Q: What does hybrid DFT (HSE06) give for tetragonal (P42/nmc) ZrO2 with Ca on 6.25% of the cation sites and Ta on 12.5% of the cation sites (stress-free, one quasi-random Zr26Ta4Ca2O64 cell) (remark: the same calculation in r2SCAN+rVV10 missed its lab check; the tetragonal cell is distorted, and is tetragonal only on average; the cell is held, and may deform if free; linear only in small fields; functionals disagree widely)?
A: The mean static dielectric constant at fixed strain is 31.2, the ε_min^S (static, smallest principal value) is 20.4, the middle principal static relative permittivity at fixed strain is 33.9 and the largest principal low-frequency dielectric constant, clamped (fixed strain) is 39.2.

Q: What does DFT (r2SCAN) give for Al/Ta co-doped tetragonal Hf0.5Zr0.5O2 (P42/nmc) with 6.25% Al and 6.25% Ta on the cation sites (clamped to the polar phase's (001) plane at 0% biaxial strain, in its own lowest orientation, one quasi-random Hf14Zr14Al2Ta2O64 cell) (remark: the same calculation in r2SCAN+rVV10 missed its lab check; the tetragonal cell is distorted, and is tetragonal only on average)?
A: The mean static dielectric constant at fixed strain is 33.0, the static permittivity normal to the film at fixed strain, with its fourfold axis in the film's plane is 40.2, the ε_min^S (static, smallest principal value) is 18.3, the middle principal static relative permittivity at fixed strain is 38.3 and the largest principal low-frequency dielectric constant, clamped (fixed strain) is 42.5.